Simulation summary

Calculations on Hg on Si's site in alpha-quartz SiO2 (space group P3221) (net spin 1 μB at charge -1 and 0 μB at charge -2, in a metastable form at charge -1) with hybrid DFT (HSE06) yield a transition level above valence band (-1/-2) of 3.68 eV and a transition level below conduction band (-1/-2) of 4.14 eV. With r2SCAN+rVV10, we obtain for free-standing 2H-WSe₂ monolayer with an adsorbed Bi atom (remark: such values missed their lab check) a transition level above valence band (+1/0) of 0.07 eV, a transition level below conduction band (+1/0) of 1.64 eV and a transition level relative to the vacuum level (+1/0) of -5.28 eV. Calculations on Mo at an interstitial site in baddeleyite-type HfO₂ (net spin 0 μB at charge +6 and 1 μB at charge +5) with HISS (remark: an unsure charge correction; the host itself traps this carrier about as well; this method missed its lab check) yield a transition level above valence band (+6/+5) of 0.50 eV and a transition level below conduction band (+6/+5) of 6.08 eV. With hybrid DFT (HSE06), we obtain for Os on Si's site in beta-Si3N4 (space group P63/m) (net spin 1 μB at charge -5 and 0 μB at charge -6) (remark: an unsure charge correction) a transition level above valence band (-5/-6) of 5.41 eV and a transition level below conduction band (-5/-6) of 0.36 eV. With DFT (r2SCAN), we obtain for Si on Ga's site next to interstitial O in InGaZnO4 (space group P2/m) (with its cations ordered, in its lowest form at each charge) (remark: not checked against measurements) a transition level above valence band (+1/-1) of 1.05 eV, a pressure coefficient of the transition level's height above the valence band (+1/-1) of -13 meV/GPa and a pressure coefficient of the transition level's depth below the conduction band (+1/-1) of 33 meV/GPa. Calculations on La on the Al site in ScAl₇N₈ (space group Cm, No. 8) (an ordered alloy, on the 2a site with 4 N neighbours at a mean 1.91 Å) with hybrid DFT (HSE06) (remark: less sure for a partly filled d or f shell; the host's gap may be too narrow) yield a transition level above valence band (+1/0) of 0.55 eV and a transition level below conduction band (+1/0) of 4.83 eV. With hybrid DFT (HSE06), we obtain for Ge on B's site in free-standing monolayer h-BN (remark: such values missed their lab check) a transition level above valence band (+1/0) of 0.87 eV, a transition level relative to the vacuum level (+1/0) of -5.70 eV, a transition level above valence band (0/-1) of 3.32 eV and a transition level relative to the vacuum level (0/-1) of -3.25 eV. With r2SCAN+rVV10+SOC, we obtain for a vacancy of Pd in free-standing monolayer PdSe2 (pentagonal) (remark: such values missed their lab check) a transition level above valence band (-1/-2) of 2.13 eV, a transition level below conduction band (-1/-2) of -0.53 eV and a transition level relative to the vacuum level (-1/-2) of -3.48 eV. With G0W0@r2SCAN + r2SCAN relaxation energies, we obtain for Ru at an interstitial site in rutile (TiO₂) (remark: a lower state may be missing; less sure for a partly filled d or f shell; a charge may not be stable; the host's gap is unsure; not converged with the cell's size; not checked against measurements) a transition level above valence band (+3/+2) of 1.57 eV. With r2SCAN+rVV10+SOC, we obtain for Ti substitutional at the Mo site of freestanding single-layer 2H-MoTe₂ (remark: its spin or shape changed in this method; such values missed their lab check) a transition level above valence band (+1/0) of -0.23 eV, a transition level below conduction band (+1/0) of 1.27 eV, a transition level relative to the vacuum level (+1/0) of -5.17 eV, a transition level above valence band (0/-1) of 0.38 eV, a transition level below conduction band (0/-1) of 0.65 eV and a transition level relative to the vacuum level (0/-1) of -4.56 eV. In the lab, Si (Fd-3m) shows a defect level below the conduction band of 0.35 eV (for Re, donor, probably interstitial). With DFT (r2SCAN), we obtain for Re at an interstitial site in diamond cubic Si (space group Fd3̄m, No. 227) (net spin 0 μB at charge +1 and 1 μB at charge 0) (remark: this method missed its lab check) a transition level above valence band (+1/0) of 0.49 eV and a transition level below conduction band (+1/0) of 0.28 eV. With DD-r2SCAN, we obtain for a vacancy of Ga next to a vacancy of N in wurtzite GaN (space group P63mc) (in its lowest form at each charge) (remark: its two charges lie on unlike sites or axes; not checked against measurements) a transition level above valence band (-1/-2) of 2.12 eV, a pressure coefficient of the transition level's height above the valence band (-1/-2) of -1 meV/GPa and a pressure coefficient of the transition level's depth below the conduction band (-1/-2) of 39 meV/GPa. With hybrid DFT (HSE06), we obtain for the C–F complex (C_Si–F_C) in 4H-SiC (in its lowest form at each charge) (remark: not checked against measurements) a transition level above valence band (+1/0) of 2.02 eV, a pressure coefficient of the transition level's height above the valence band (+1/0) of 1 meV/GPa and a pressure coefficient of the transition level's depth below the conduction band (+1/0) of 1 meV/GPa. With dielectric-dependent range-separated hybrid r2SCAN, we obtain for free-standing 2H-MoSe₂ monolayer with an adsorbed W atom (remark: the same atoms are lower as another defect; such values missed their lab check) a transition level above valence band (0/-1) of 1.78 eV, a transition level below conduction band (0/-1) of 0.65 eV and a transition level relative to the vacuum level (0/-1) of -4.20 eV. With hybrid DFT (HSE06), we obtain for O on S's site in free-standing monolayer GeS (puckered) (remark: the defect holds the carrier little better than the perfect sheet does; the same atoms are lower as another defect; such values missed their lab check) a transition level above valence band (+2/0) of -0.73 eV, a transition level below conduction band (+2/0) of 3.19 eV and a transition level relative to the vacuum level (+2/0) of -6.33 eV. Calculations on W adatom, Se side, on free-standing monolayer Janus 2H-WSSe with r2SCAN+rVV10 (remark: the same atoms are lower as another defect; such values missed their lab check) yield a transition level above valence band (+1/0) of 0.31 eV, a transition level below conduction band (+1/0) of 1.54 eV, a transition level relative to the vacuum level (+1/0) of -5.36 eV, a transition level above valence band (0/-1) of 2.08 eV, a transition level below conduction band (0/-1) of -0.23 eV and a transition level relative to the vacuum level (0/-1) of -3.58 eV. With rev-vdW-DF2, we obtain for interstitial H inside the layer in free-standing monolayer InSe (remark: such values missed their lab check) a transition level above valence band (+1/-1) of 1.16 eV, a transition level below conduction band (+1/-1) of 0.30 eV and a transition level relative to the vacuum level (+1/-1) of -5.00 eV. Calculations on Ta on Li's site in ferroelectric LiNbO3 (space group R3c) with hybrid DFT (HSE06) (remark: spin-orbit coupling matters here, and is left out; less sure for a partly filled d or f shell; the host's gap is unsure) yield a transition level above valence band (+4/+3) of 4.13 eV, a transition level below conduction band (+4/+3) of 1.10 eV, a transition level above valence band (+3/+2) of 4.55 eV and a transition level below conduction band (+3/+2) of 0.68 eV. With hybrid DFT (HSE06), we obtain for Pd on the Ge site in zinc-blende GeSi (remark: less sure for a partly filled d or f shell; a charge may not be stable) a transition level above valence band (-1/-2) of 1.00 eV and a transition level below conduction band (-1/-2) of 0.09 eV. Calculations on Ge on the Zr site in monoclinic ZrO₂ (space group P2₁/c, No. 14) with r2SCAN with HSE06 band edges (remark: the host's gap may be too narrow; the carriers probably lie mostly on the host's atoms) yield a transition level above valence band (0/-2) of 3.74 eV and a transition level below conduction band (0/-2) of 1.47 eV. Calculations on Mo at an interstitial site in alpha-AlF₃ (space group R3̄c, No. 167) with hybrid DFT (HSE06) (remark: a lower state may be missing; less sure for a partly filled d or f shell; the host's gap may be too narrow; this method missed its lab check) yield a transition level above valence band (+3/+2) of 4.19 eV, a transition level below conduction band (+3/+2) of 6.34 eV, a transition level above valence band (+2/+1) of 6.34 eV, a transition level below conduction band (+2/+1) of 4.20 eV, a transition level above valence band (+1/0) of 7.45 eV and a transition level below conduction band (+1/0) of 3.09 eV. With dielectric-dependent range-separated hybrid r2SCAN, we obtain for substitutional CH on the S site in freestanding single-layer 1T-HfS₂ (remark: depends on the cell's size; one charge is never the lowest in HSE06 (negative U); such values missed their lab check) a transition level above valence band (0/-1) of 0.94 eV, a transition level below conduction band (0/-1) of 2.11 eV and a transition level relative to the vacuum level (0/-1) of -6.55 eV. With DFT (r2SCAN), we obtain for In_i in amorphous Al₃O₃N (mean over cells' lowest sites) (remark: not checked against measurements; a learned potential made the glass) a transition level above valence band (+3/+1) of 1.65 eV. With r2SCAN+rVV10, we obtain for O_Cl in freestanding 1L ZrNCl (β phase) (remark: a carrier spreads over the cell; one charge is never the lowest in HSE06 (negative U); such values missed their lab check) a transition level above valence band (+1/0) of 0.32 eV, a transition level below conduction band (+1/0) of 1.88 eV, a transition level relative to the vacuum level (+1/0) of -6.63 eV, a transition level above valence band (0/-1) of 0.30 eV, a transition level below conduction band (0/-1) of 1.89 eV and a transition level relative to the vacuum level (0/-1) of -6.64 eV.